Computed values

Crystal; System; Theory; Remark; Result
(101) surface of α-cristobalite SiO2 with a single-silanol density of 4.9 nm⁻²; "C atom (in C9H23Al2O2; bonded to 3 H and C; one of 4 alike) of the adsorbed product of the step O-SiMe3* + [AlMe2(OiPr)]2 → O-Al2Me3(OiPr)2* + SiMe4 (earlier: SiMe3(NMe2) binds at O-H and loses NMe2 as HNMe2), coverage 0.61 × 10¹⁴ cm⁻²"; r2SCAN ΔSCF on r2SCAN+rVV10 geometries; "its lab check passed, but had no case like this; the product may have lower forms"; core-level C 1s binding energy (from the vacuum level of the adsorbate-free surface, calibrated to one measured line) 290.37 eV
bare Ru(0001) surface; "C atom (in C9H10O3Ru; bonded to 3 C, and to Ru of the surface) of reacted tricarbonyl(2,3-dimethylbutadiene)ruthenium (split into C8H10O2Ru (on Ru) and CO (on Ru)), coverage 0.99 × 10¹⁴ cm⁻²"; r2SCAN ΔSCF on r2SCAN+rVV10 geometries; "its lab check passed, but had no case like this; other products may be lower"; core-level C 1s binding energy (from the Fermi level, calibrated to one measured line) 284.35 eV